formula  space group  theory  result
triclinic Na2ZnU2(C2O4)6·4H2O  P-1  r2SCAN+U  electron density-of-states effective mass 21 m_e; CB effective density of states at room temperature 2.4e+21 cm⁻³; ΔE to next CB (same spin) 0.10 eV; valence-band hole effective mass 18 m_e; density of states effective mass of holes 12 m_e; effective DOS N_v (T = 300 K) 1e+21 cm⁻³
trigonal CoTc2O8  P-3m1  r2SCAN+U+rVV10  electron density-of-states effective mass 6.0 m_e; CB effective density of states at room temperature 3.7e+20 cm⁻³; ΔE to next CB (same spin) 0.05 eV; energy of the opposite-spin conduction band minimum above the CBM 0.12 eV; valence-band hole effective mass 4.6 m_e; density of states effective mass of holes 5.6 m_e
Cs2NaInI4  P2/m  r2SCAN+rVV10  electron density-of-states effective mass 0.66 m_e; CB effective density of states at room temperature 1.4e+19 cm⁻³; energy separation between the two lowest conduction bands 0.70 eV; valence-band hole effective mass 1.6 m_e; density of states effective mass of holes 2.3 m_e; effective DOS N_v (T = 300 K) 8.5e+19 cm⁻³
ilmenite-type zinc metatitanate  R-3  r²SCAN  electron density-of-states effective mass 14 m_e; CB effective density of states at room temperature 1.4e+21 cm⁻³; energy separation between the two lowest conduction bands 0.06 eV; valence-band hole effective mass 1.8 m_e; density of states effective mass of holes 6.3 m_e; effective DOS N_v (T = 300 K) 4e+20 cm⁻³
orthorhombic SrIn2PaCl8  Pmmm  r2SCAN+rVV10  electron density-of-states effective mass 14 m_e; CB effective density of states at room temperature 1.4e+21 cm⁻³; ΔE to next CB (same spin) 0.04 eV; valence-band hole effective mass 44 m_e; density of states effective mass of holes 15 m_e; effective DOS N_v (T = 300 K) 1.4e+21 cm⁻³
Li2SnF6  P42/mnm  r²SCAN  electron density-of-states effective mass 0.80 m_e; CB effective density of states at room temperature 1.8e+19 cm⁻³; energy separation between the two lowest conduction bands 0.86 eV; valence-band hole effective mass 3.8 m_e; density of states effective mass of holes 3.4 m_e; effective DOS N_v (T = 300 K) 1.6e+20 cm⁻³
C10H10N2  P21  r2SCAN+rVV10  electron density-of-states effective mass 12 m_e; CB effective density of states at room temperature 1e+21 cm⁻³; energy separation between the two lowest conduction bands 0.00 eV; valence-band hole effective mass 9.5 m_e; density of states effective mass of holes 11 m_e; effective DOS N_v (T = 300 K) 8.8e+20 cm⁻³
Ba2PuHfO6  R-3  r²SCAN  electron density-of-states effective mass 28 m_e; CB effective density of states at room temperature 3.8e+21 cm⁻³; ΔE to next CB (same spin) 0.00 eV; density of states effective mass of holes 37 m_e; effective DOS N_v (T = 300 K) 5.7e+21 cm⁻³; spacing between the uppermost valence band and the next one of like spin 0.18 eV
monoclinic SrLaCoMnO6  Cm  r2SCAN+U  electron density-of-states effective mass 10 m_e; CB effective density of states at room temperature 8.5e+20 cm⁻³; ΔE to next CB (same spin) 0.02 eV; valence-band hole effective mass 0.96 m_e; density of states effective mass of holes 2.1 m_e; effective DOS N_v (T = 300 K) 7.9e+19 cm⁻³
monoclinic Li2NiO3  C2/m  r2SCAN+U  electron density-of-states effective mass 3.1 m_e; CB effective density of states at room temperature 1.4e+20 cm⁻³; energy separation between the two lowest conduction bands 0.06 eV; valence-band hole effective mass 2.6 m_e; density of states effective mass of holes 4.2 m_e; effective DOS N_v (T = 300 K) 2.2e+20 cm⁻³
orthorhombic MgP2  Pna21  r²SCAN  electron density-of-states effective mass 1.5 m_e; CB effective density of states at room temperature 4.5e+19 cm⁻³; energy separation between the two lowest conduction bands 0.00 eV; valence-band hole effective mass 1.1 m_e; density of states effective mass of holes 1.6 m_e; effective DOS N_v (T = 300 K) 4.9e+19 cm⁻³
scheelite-type yttrium orthovanadate  -  r²SCAN  electron density-of-states effective mass 4.9 m_e; CB effective density of states at room temperature 2.7e+20 cm⁻³; energy separation between the two lowest conduction bands 0.00 eV; valence-band hole effective mass 3.0 m_e; density of states effective mass of holes 5.9 m_e; effective DOS N_v (T = 300 K) 3.6e+20 cm⁻³
monoclinic C7H8FNO2S  P21/c  r2SCAN+rVV10  electron density-of-states effective mass 2.6 m_e; CB effective density of states at room temperature 1e+20 cm⁻³; energy separation between the two lowest conduction bands 0.04 eV; valence-band hole effective mass 8.7 m_e; density of states effective mass of holes 5.5 m_e; effective DOS N_v (T = 300 K) 3.3e+20 cm⁻³
β-silver metavanadate  C2/m  r²SCAN  electron density-of-states effective mass 3.7 m_e; CB effective density of states at room temperature 1.8e+20 cm⁻³; energy separation between the two lowest conduction bands 0.13 eV; valence-band hole effective mass 6.0 m_e; density of states effective mass of holes 11 m_e; effective DOS N_v (T = 300 K) 9.2e+20 cm⁻³
(NH4)2Cu3(PO3F)4  P21/c  r2SCAN+rVV10  electron density-of-states effective mass 23 m_e; CB effective density of states at room temperature 2.8e+21 cm⁻³; ΔE to next CB (same spin) 0.02 eV; valence-band hole effective mass 11 m_e; intralayer hole effective mass 7.7 m_e; density of states effective mass of holes 13 m_e
orthorhombic NaLa(CO3)2  Pmc21  r²SCAN  electron density-of-states effective mass 7.6 m_e; CB effective density of states at room temperature 5.3e+20 cm⁻³; energy separation between the two lowest conduction bands 0.03 eV; valence-band hole effective mass 3.7 m_e; density of states effective mass of holes 4.3 m_e; effective DOS N_v (T = 300 K) 2.2e+20 cm⁻³